First-principles data

compound & case & functional & remark & result \\
\hline
monoclinic HfO2 & point defect B_i, net spin 0 μB at charge +3 and 1 μB at charge +2, in a metastable form at charge +2 & DD-r2SCAN + one-dimensional multiphonon theory with HSE06 coupling & one charge is never the lowest (negative U); from an extrapolated curve; near or past the s-wave limit, so it only shows fast capture; such values missed their lab check badly, and real capture can be far faster & direct multiphonon capture cross-section at 300 K (electron capture at charge +3) 2.2e-12 cm² \\
4H-SiC & nearest-neighbor Cl_C–V_C pair, on the hexagonal site of C and the hexagonal site of C, net spin 1 μB at charge +2 and 0 μB at charge +1, in a metastable form at charge +2 & HSE06 + one-dimensional multiphonon theory & such values missed their lab check badly, and real capture can be far faster & direct multiphonon capture cross-section at 300 K (hole capture at charge +1) 1.9e-20 cm²; direct multiphonon capture cross-section at 150 K (hole capture at charge +1) 1.9e-21 cm²; direct multiphonon capture cross-section at 450 K (hole capture at charge +1) 8.2e-20 cm²; direct multiphonon capture coefficient at 300 K (hole capture at charge +1) 1.7e-13 cm³/s; activation energy of the capture cross-section near 300 K (hole capture at charge +1) 0.09 eV \\